r²SCAN run on monoclinic Sr2IrZn2 intermetallic (No. 12) finished: real part of the dielectric function at 633 nm = -1.2, ε2 at 633 nm = 17
r²SCAN run on tetragonal Zr2RuIr3Si4 (zirconium ruthenium iridium silicide) (No. 115) finished: N(EF) with SOC = 0.42 per eV per atom, cohesive energy per atom with spin-orbit coupling (SOC) = 6.46 eV atom⁻¹
r²SCAN run on Y2Pd4GaSi3 (P-4m2) finished: CIE L* = 78, a* value = -1, color parameter b* = 10, CIELAB chroma C* = 10
r²SCAN run on CeGdPt6 (P4/mmm) finished: DOS at EF = 0.43 per eV per atom
r²SCAN run on monoclinic ordered TiPdSn0.5Ge0.5 (No. 6) finished: mean atomic volume = 18 Å3/atom
r2SCAN+rVV10 run on Tl2AgNbS4 (Fddd) finished: modulus of the niobium nuclear quadrupole coupling e²Qq/h = 11.8 MHz, Nb NQR frequency ν_NQR (highest line) = 1.90 MHz, S-site Vzz = 5.36 ×10²¹ V/m², (Vxx − Vyy)/Vzz at the S site = 0.28, modulus of the sulfur nuclear quadrupole coupling e²Qq/h = 8.99 MHz, S NQR frequency ν_NQR (highest line) = 4.55 MHz
r2SCAN+rVV10 run on rhombohedral AuSb2Te (No. 166) (remark: metallic, and in good metals electrons carry most of the heat) finished: B/G = 3.59, vl = 3.35 km/s, shear sound velocity = 1.51 km/s, Debye sound velocity vD = 1.70 km/s, Debye temperature θD = 171 K, minimum phonon thermal conductivity = 0.40 W m⁻¹ K⁻¹
r²SCAN run on tetragonal Y2Rh5AlB2 (yttrium rhodium aluminum boride) (No. 127) finished: average Bader charge of Y = 1.69 e, average Bader charge of Rh = -0.91 e, average Bader charge of Al = 1.54 e, average Bader charge of B = -0.19 e
r²SCAN run on trigonal Ba3Mg2Ag4Zn2 intermetallic (No. 164) finished: number of 5p electrons per barium atom in filled states = 6.0, DOS-weighted average of E − EF over occupied Ba 5p states = -14.11 eV, number of 4d electrons per silver atom in filled states = 9.9, DOS-weighted average of E − EF over occupied Ag 4d states = -5.14 eV, number of 3d electrons per zinc atom in filled states = 10, DOS-weighted average of E − EF over occupied Zn 3d states = -7.50 eV
r²SCAN run on hexagonal Zr5CP3 (No. 193) finished: DOS at EF = 0.54 per eV per atom
HSE06 run on V2O3F3 (P1) finished: max abs(m) in V atomic spheres = 0.76 Bohr magnetons, max abs(m) in O atomic spheres = 0.13 Bohr magnetons
r²SCAN run on orthorhombic FeB2 (iron boride) (No. 59) finished: mean Bader atomic volume of iron = 8.9 Å^3, mean Bader atomic volume of boron = 7.0 Å^3
r²SCAN run on hexagonal Au2Al2Sn intermetallic (No. 194) finished: C11 = 141 GPa, C12 = 103 GPa, C13 = 63.8 GPa, C33 = 192 GPa, C44 = 52.7 GPa
r²SCAN run on orthorhombic Ba2SrAl2Sn2 intermetallic (No. 71) finished: formation energy per atom = -0.6 eV atom⁻¹
r²SCAN run on tetragonal SrMn2P4 (strontium manganese phosphide) (No. 139) finished: Mn–P nearest-neighbor distance = 2.24 Å, Sr–P nearest-neighbor distance = 3.17 Å
r²SCAN run on L12 Pt3Sn (No. 221) finished: bulk elastic modulus = 222 GPa